{"formula": "methyl-terminated amorphous SiO2 with residual OH (2.8 Si-CH3 and 1.4 OH per nm²), a model of SiOCH", "case": "reaction C6H15Si* + H2 → C6H16Si + H* at a full inhibitor layer of butyl(dimethylamino)dimethylsilane (bound by SiMe2(nBu)(NMe2) + H* → SiC6H15* + C2H7N; 0.7 per nm²), 1.45 nm² supercell, gas pressure 10 Pa", "xc": "transition-state theory on r²SCAN+rVV10", "remark": "this method missed its lab check on layers' densities and losses; one patch of a glass that a learned potential made; the slab may have a lower form", "Arrhenius activation energy Ea with the adsorbed state as initial state, T = 250 °C [eV]": 2.56, "log10 of the first-order pre-exponential factor for reaction of the adsorbed species in s⁻¹ at 250 °C": 8.2, "common logarithm of the forward reaction rate coefficient (per second, from the adsorbed state) at 250 °C": -16.4, "log10 kr (reverse reaction, kr in s⁻¹) at 250 °C": -1.5, "Arrhenius-form activation energy for release of the gaseous product from the surface at 250 °C [eV]": 0.47, "base-10 logarithm of the Arrhenius A factor for release of the gaseous product from the surface, in s⁻¹, at 250 °C": 17.5}
{"formula": "amorphous Si3N4 film surface with NH2 and NH site densities of 4.3 and 4.3 nm⁻², respectively", "case": "reaction Ru(dmbd)(CO)3 → RuC9H10O3(NH2)* (in which the surface's Si-N bond parts, with what it took from the surface in brackets; Ru(dmbd)(CO)3 = tricarbonyl(2,3-dimethylbutadiene)ruthenium) at a full inhibitor layer of acetic acid (bound by AcOH + NH2* → C2H3O2* + NH3; 4.3 per nm²), less one molecule per cell,, 1.16 nm² supercell, gas pressure 10 Pa", "xc": "transition-state theory on ωB97M-V//r²SCAN+rVV10", "remark": "not checked against measurements; an unconfirmed saddle; its edge-sharing tetrahedra may be unusually reactive; one patch of a glass that a learned potential made; the slab has a lower form; with estimated vibrations", "Arrhenius activation energy Ea with the adsorbed state as initial state, T = 250 °C [eV]": 1.77, "common logarithm of the forward reaction rate coefficient (per second, from the adsorbed state) at 250 °C": -5.6, "log10 kr (reverse reaction, kr in s⁻¹) at 250 °C": -1.8, "log10 of the reactive uptake coefficient at 250 °C": -17.2}